Simulation summary

DD-PBE0 run on an O vacancy holding one H in amorphous In-Y oxide (In:Y = 5:1) (remark: a learned potential made the glass; not checked against measurements) finished: standard deviation among sites of the energy per H to fill the vacancy from gaseous H2, empty vacancy at q = 0, filled vacancy at q = +1, Fermi level at the conduction band edge = 0.39 eV, standard deviation among sites of the energy per H to fill the vacancy from gaseous H2, empty vacancy at q = +2, filled vacancy at q = +1, Fermi level at the conduction band edge = 0.25 eV
HSE06 run on single H substituting for one O in amorphous In–Sn oxide of composition In:Sn = 9:1 (remark: a learned potential made the glass; not checked against measurements) finished: standard deviation among sites of the energy per H to fill the vacancy from gaseous H2, empty vacancy at q = 0, filled vacancy at q = +1, Fermi level at the conduction band edge = 0.29 eV, standard deviation among sites of the energy per H to fill the vacancy from gaseous H2, empty vacancy at q = +2, filled vacancy at q = +1, Fermi level at the conduction band edge = 0.34 eV